First-principles data

ωB97M-V/C-PCM//B3LYP-D4 gives the breaking of the W-O bond in a cluster model of WO₃, WO₂(OH)-OWO₂OH, on reaction with F⁻ in the aqueous phase (4 additional explicit H₂O, etchant at 1 mol L⁻¹, path starting with binding of the new group at the metal center) (remark: this method missed its lab check; includes the metal's uptake of water; the metal may hold too few waters; forms with a further bridge, which can be much lower, were left out) a Gibbs free energy of the reactant complex relative to the separated reactants at 25 °C of -109.4 kJ mol⁻¹, a G(TS1) − G(separated reactants) for W–F bond formation with H transfer at 25 °C of -82.1 kJ mol⁻¹, a ΔG of the first intermediate (bond unbroken, new non-aqua ligand on the metal) vs. separated reactants at 25 °C of -148.4 kJ mol⁻¹, a Gibbs free energy of the second transition state (H transfer) relative to the separated reactants at 25 °C of -91.6 kJ mol⁻¹, a ΔG(separated reactants → Int2) at 25 °C, with the bond still intact and a new ligand other than water on the metal of -129.1 kJ mol⁻¹ and a G_rel of the 3rd TS (W-O bond-breaking step, T = 25 °C, zero at isolated reactants) of -110.0 kJ mol⁻¹.
LC-ωPBE-D3(BJ)/SMD//B3LYP-D4 predicts that aqueous Si–N cleavage of the Si(NH₂)F₂-NHSiH₃ cluster model of SiN_x with water as the reactant and NH₃ as the promoter (3 additional explicit H₂O, etchant at 1 mol L⁻¹, associative reaction path) (remark: this method missed its lab check) has a Gibbs free energy of the reactant complex relative to the separated reactants at 25 °C of 31.4 kJ mol⁻¹, a G(TS1) − G(separated reactants) for Si–O bond formation with H transfer at 25 °C of 43.2 kJ mol⁻¹, a Gibbs free energy of the first intermediate (adduct) relative to the separated reactants at 25 °C of -7.5 kJ mol⁻¹, a Gibbs free energy of the second transition state (H transfer) relative to the separated reactants at 25 °C of -7.9 kJ mol⁻¹, a relative free energy at 25 °C of the adduct formed as the second intermediate, with the sum of the isolated reactants set to zero of -29.3 kJ mol⁻¹ and a TS3 free energy referenced to the free reactants (Si-O bond making, 25 °C) of 12.3 kJ mol⁻¹.
LC-ωPBE-D3(BJ)/SMD//B3LYP-D4 gives hydrolytic cleavage of the aluminum–nitrogen bond of the AlN model compound Al(NH₂)₂(NH₃)-NHAl(NH₂)₂(NH₃) by H2O in an aqueous medium (model with 3 extra explicit waters, bond hydrolysis in pure water) (remark: this method missed its lab check; includes the metal's uptake of water; the metal may hold too few waters; forms with a further bridge, which can be much lower, were left out) a Gibbs free energy of the reactant complex relative to the separated reactants at 25 °C of -206.9 kJ mol⁻¹, a relative Gibbs free energy of the Al–N cleavage TS at 25 °C (separated reactants = 0) of -171.4 kJ mol⁻¹ and a Gibbs free energy of the product complex relative to the separated reactants at 25 °C of -218.4 kJ mol⁻¹.
ωB97M-V/SMD//B3LYP-D4 gives Si(CH₃)₂(OH)–OSiH₃ + HF·H₃O⁺ (aqueous Si–O cleavage, low-k OSG cluster model) (with 3 extra waters treated explicitly, 1 mol L⁻¹ preassembled etchant, direct pathway involving no adduct) (remark: this method missed its lab check) a Gibbs free energy of the reactant complex relative to the separated reactants at 25 °C of 21.2 kJ mol⁻¹ and a Gibbs free energy of the transition state (Si–F formation, Si–O cleavage, 2 H transfers) relative to the separated reactants at 25 °C of 81.5 kJ mol⁻¹.
ωB97M-V/C-PCM//B3LYP-D4 predicts that the aqueous cleavage of the Zn-O bond of Zn(OH)(H2O)2-OIn(OH)2(H2O) (a cluster model of an oxide of In, Ga, Zn or Sn, such as IGZO or ITO) by HCl (3 further explicit waters, etchant at 1 mol/L, its parts already together, a path on which the metal first binds the new group) (remark: this method missed its lab check; includes the metal's uptake of water; the metal may hold too few waters; forms with a further bridge, which can be much lower, were left out) has a Gibbs free energy of the reactant complex relative to the separated reactants at 25 °C of -97.4 kJ mol⁻¹, a ΔG of TS1 for Zn-Cl bond formation at 25 °C with respect to the separate reactants of -84.5 kJ mol⁻¹, a G_rel of the intermediate after coordination of a new non-water ligand to the metal and before bond cleavage (25 °C, reference: separated reactants) of -123.0 kJ mol⁻¹, a Gibbs energy of TS II relative to the separated reactants, Zn–O bond formation and Zn–O bond cleavage, 25 °C of -82.9 kJ mol⁻¹ and a Gibbs free energy of the product complex relative to the separated reactants at 25 °C of -104.9 kJ mol⁻¹.
ωB97M-V/SMD//B3LYP-D4 gives the aqueous cleavage of the Ge-O bond of Ge(OH)3-OSiH3 (a cluster model of SiGe's oxide) by H3PO4 (6 further explicit waters, etchant at 1 mol/L, associative path) (remark: this method missed its lab check) a Gibbs free energy of the reactant complex relative to the separated reactants at 25 °C of 23.2 kJ mol⁻¹, a ΔG of TS1 for Ge-O bond formation at 25 °C with respect to the separate reactants of 45.6 kJ mol⁻¹, a Gibbs free energy of the first intermediate (adduct) relative to the separated reactants at 25 °C of 24.8 kJ mol⁻¹, a Gibbs free energy of the second transition state (H transfer) relative to the separated reactants at 25 °C of 46.0 kJ mol⁻¹, a relative free energy at 25 °C of the adduct formed as the second intermediate, with the sum of the isolated reactants set to zero of 44.7 kJ mol⁻¹ and a G_rel of the 3rd TS (Ge-O bond-breaking step, T = 25 °C, zero at isolated reactants) of 51.0 kJ mol⁻¹.
LC-ωPBE-D3(BJ)/SMD//B3LYP-D4 predicts that the aqueous oxidation of the Ge-H bond of Ge(GeH₃)₃-H (a germanium cluster model) by H₂O₂ with HF (3 extra explicit H2O, preassociated etchant at 1 mol/L, concerted oxidation) (remark: this method missed its lab check) has a Gibbs free energy of the reactant complex relative to the separated reactants at 25 °C of 17.8 kJ mol⁻¹, a ΔG‡ (separated-reactant reference), Ge-O and H-O formation with Ge-H and O-O rupture and H transfer, 25 °C of 157.4 kJ mol⁻¹ and a Gibbs free energy of the product complex relative to the separated reactants at 25 °C of -341.5 kJ mol⁻¹.
LC-ωPBE-D3(BJ)/SMD//B3LYP-D4 gives the rupture of the B–O bond of B(OH)₂-OSi(OH)₃ (a molecular model of borosilicate glass) by the HF₂⁻ anion in water (cluster-continuum, 1 added explicit waters, etchant at 1 M, addition–elimination via an adduct) (remark: this method missed its lab check; with so few waters the separated reactants lie too high, so the etchant seems too reactive) a Gibbs free energy of the reactant complex relative to the separated reactants at 25 °C of 6.7 kJ mol⁻¹, a G(TS1) − G(separated reactants) for B–F bond formation with H transfer at 25 °C of 40.5 kJ mol⁻¹, a Gibbs free energy of the intermediate (adduct) relative to the separated reactants at 25 °C of 3.7 kJ mol⁻¹, a relative Gibbs energy of TS2 (B-O cleavage and H transfer, 25 °C, separated reactants = 0) of 54.2 kJ mol⁻¹ and a Gibbs free energy of the product complex relative to the separated reactants at 25 °C of -13.1 kJ mol⁻¹.
r²SCAN-D4/SMD//B3LYP-D4 gives the aqueous cleavage of the Si-Si bond of Si(SiH3)2F-SiH3 (a cluster model of silicon) by HF with H3O⁺ (3 further explicit waters, etchant at 1 mol/L, its parts already together, associative path) (remark: this method missed its lab check) a Gibbs free energy of the reactant complex relative to the separated reactants at 25 °C of 34.0 kJ mol⁻¹, a Gibbs free energy of the intermediate (adduct) relative to the separated reactants at 25 °C of 61.4 kJ mol⁻¹, a free energy of the second transition state (Si–Si bond breaking, 3 hydrogen transfers) with respect to the isolated reactants at 25 °C of 132.2 kJ mol⁻¹ and a Gibbs free energy of the product complex relative to the separated reactants at 25 °C of -60.4 kJ mol⁻¹.
DLPNO-CCSD(T)/CBS//B3LYP-D4 plus ωB97M-V/SMD solvation gives Si-C bond breaking by F⁻ in the water-solvated Si(OH)₃-CH₃ cluster model of a low-dielectric-constant organosilicate (cluster-continuum, 1 added explicit waters, etchant at 1 M, addition–elimination via an adduct) (remark: this method missed its lab check; with so few waters the separated reactants lie too high, so the etchant seems too reactive) a Gibbs free energy of the reactant complex relative to the separated reactants at 25 °C of -10.6 kJ mol⁻¹, a ΔG of TS1 for Si-F bond formation at 25 °C with respect to the separate reactants of 14.6 kJ mol⁻¹, a Gibbs free energy of the intermediate (adduct) relative to the separated reactants at 25 °C of 5.9 kJ mol⁻¹, a Gibbs energy at 25 °C of the second activated complex (Si–C bond scission and 2 hydrogen transfers) taking the separated reactants as zero of 122.8 kJ mol⁻¹ and a Gibbs free energy of the product complex relative to the separated reactants at 25 °C of -100.7 kJ mol⁻¹.
ωB97M-V/C-PCM//B3LYP-D4 predicts that the oxidation of the Si–C bond in low-k OSG (modeled as a Si(OSiH₃)(OH)₂-CH₃ cluster) by H₂O₂ in water (3 additional explicit water molecules, 1 M etchant, stepwise oxidation) (remark: this method missed its lab check) has a Gibbs free energy of the reactant complex relative to the separated reactants at 25 °C of 20.3 kJ mol⁻¹, a Gibbs free energy of the intermediate (adduct) relative to the separated reactants at 25 °C of 101.0 kJ mol⁻¹ and a Gibbs free energy of the product complex relative to the separated reactants at 25 °C of -324.5 kJ mol⁻¹.
DLPNO-CCSD(T)/CBS//B3LYP-D4 plus ωB97M-V/SMD solvation gives the aqueous-phase water attack that cleaves the Si-C bond of a low-k carbon-doped oxide model (the Si(CH₃)(OH)₂-CH₃ cluster) (3 explicit H2O added, in neat water, dissociative) (remark: this method missed its lab check) a Gibbs free energy of the reactant complex relative to the separated reactants at 25 °C of 14.0 kJ mol⁻¹, a Gibbs energy of the first transition state relative to the separated reactants (Si-C breaks and 3 H transfers, 25 °C) of 215.4 kJ/mol, a G(intermediate) − G(separated reactants) at 25 °C (bond cleaved, no new bond in its place) of 117.8 kJ mol⁻¹ and a Gibbs free energy of the product complex relative to the separated reactants at 25 °C of -80.9 kJ mol⁻¹.
r²SCAN-D4/SMD//B3LYP-D4 gives the aqueous oxidation of the Si-Si bond of Si(OH)3-SiH2PH2 (a cluster model of phosphorus-doped silicon) by H2O2 (3 additional explicit water molecules, 1 M etchant, stepwise oxidation) (remark: this method missed its lab check) a Gibbs free energy of the reactant complex relative to the separated reactants at 25 °C of 16.4 kJ mol⁻¹, a G(TS1) − G(separated reactants) for Si–O bond formation with H transfer at 25 °C of 62.2 kJ mol⁻¹, a Gibbs free energy of the first intermediate (adduct) relative to the separated reactants at 25 °C of 53.3 kJ mol⁻¹, a relative free energy at 25 °C of the adduct formed as the second intermediate, with the sum of the isolated reactants set to zero of 50.9 kJ mol⁻¹, a Gibbs energy of the third transition state relative to the separated reactants (Si-O forms, Si-Si breaks, O-O breaks and 2 H transfers, 25 °C) of 55.9 kJ/mol and a Gibbs free energy of the product complex relative to the separated reactants at 25 °C of -528.5 kJ mol⁻¹.
LC-ωPBE-D3(BJ)/SMD//B3LYP-D4 predicts that H₃PO₄-mediated Al–O bond scission in the Al₂O₃ model cluster Al(OH)₂(H₂O)-OAl(OH)₂(H₂O) in water (3 additional explicit H₂O, etchant at 1 mol L⁻¹, path starting with binding of the new group at the metal center) (remark: this method missed its lab check; includes the metal's uptake of water; the metal may hold too few waters; forms with a further bridge, which can be much lower, were left out) has a Gibbs free energy of the reactant complex relative to the separated reactants at 25 °C of -45.9 kJ mol⁻¹, a ΔG of TS1 for Al-O bond formation at 25 °C with respect to the separate reactants of -24.6 kJ mol⁻¹, a Gibbs free energy of TS2 (Al–O bond cleavage) relative to the separated reactants at 25 °C of -16.2 kJ mol⁻¹ and a Gibbs free energy of the product complex relative to the separated reactants at 25 °C of -57.5 kJ mol⁻¹.
DLPNO-CCSD(T)/CBS//B3LYP-D4 plus ωB97M-V/SMD solvation gives the aqueous cleavage of the W-O bond of WO2(OH)-OWO2OH (a cluster model of WO3) by HF (3 further explicit waters, etchant at 1 mol/L, a path on which the metal first binds the new group) (remark: this method missed its lab check; includes the metal's uptake of water; the metal may hold too few waters; forms with a further bridge, which can be much lower, were left out) a Gibbs free energy of the reactant complex relative to the separated reactants at 25 °C of -9.9 kJ mol⁻¹, a ΔG of the first intermediate (bond unbroken, new non-aqua ligand on the metal) vs. separated reactants at 25 °C of -61.3 kJ mol⁻¹, a Gibbs free energy of the second transition state (H transfer) relative to the separated reactants at 25 °C of 2.2 kJ mol⁻¹, a ΔG(separated reactants → Int2) at 25 °C, with the bond still intact and a new ligand other than water on the metal of -32.5 kJ mol⁻¹ and a G_rel of the 3rd TS (W-O bond-breaking step, T = 25 °C, zero at isolated reactants) of 1.4 kJ mol⁻¹.
LC-ωPBE-D3(BJ)/SMD//B3LYP-D4 predicts that the reaction Ge(OH)₂F-GeH₃ + H2O (Ge-Ge cleavage, aqueous, Ge cluster model) (neat H₂O, associative path, 3 added explicit H₂O) (remark: this method missed its lab check) has a Gibbs free energy of the reactant complex relative to the separated reactants at 25 °C of 17.9 kJ mol⁻¹, a ΔG(separated reactants → TS1) for Ge-O formation with 2 H transfers at 25 °C of 61.7 kJ mol⁻¹, a Gibbs free energy of the first intermediate (adduct) relative to the separated reactants at 25 °C of 58.1 kJ mol⁻¹, a relative Gibbs energy of TS2 (Ge-Ge cleavage, 25 °C, separated reactants = 0) of 175.2 kJ mol⁻¹ and a Gibbs energy of the 2nd intermediate with respect to the infinitely separated reactants at 25 °C (bond ruptured, new group attached to the centre) of 169.0 kJ mol⁻¹.